Simulation summary

At the HSE06+BSE level, CdTe2O5 (C2/c) shows a refractive index n at 589 nm with electron-hole interaction of 2.331.

At the HSE06+BSE level, TlF (Pbcm) shows a refractive index n at 589 nm with electron-hole interaction of 2.516. When it is measured, the refractive index is 2.055 (at 589 nm).

At the HSE06+BSE level, H4PbNCl3 (R3) shows a refractive index n at 589 nm with electron-hole interaction of 2.231.

At the HSE06+BSE level, Be3HgS4 (P-43m) shows a refractive index n at 589 nm with electron-hole interaction of 2.650.

At the HSE06+BSE level, NaAlSe2 (I-42d) (uniaxial ε_[110] = +1.6%, ε⊥ = 0) shows a refractive index n at 589 nm with electron-hole interaction of 2.451.

At the HSE06+BSE level, CdClI (P2_1/m) shows a refractive index n at 589 nm with electron-hole interaction of 2.275.

According to HSE06+BSE, orthorhombic BeSiN2 (-1.5% (010) biaxial strain) has a refractive index n at 589 nm with electron-hole interaction of 2.141.

At the HSE06+BSE level, NaYO2 (R-3m) shows a refractive index n at 589 nm with electron-hole interaction of 1.994.

At the G0W0+BSE level, HgF2 (Pnma) shows a refractive index n at 589 nm with electron-hole interaction of 1.948.

According to G0W0+BSE, MgAl2GeO6 (P-3m1) (-2.4% (0001) biaxial strain) has a refractive index n at 589 nm with electron-hole interaction of 1.682.

According to HSE06+BSE, TlPbGeO3F (P-6m2) (under 10 GPa) has a refractive index n at 589 nm with electron-hole interaction of 2.482.

According to G0W0+BSE, KAlO2 (P6_3/mmc) has a refractive index n at 589 nm with electron-hole interaction of 1.817. In the lab, KAlO2 (cubic, Fd-3m) shows a refractive index of 1.603 (single crystal, at 589 nm).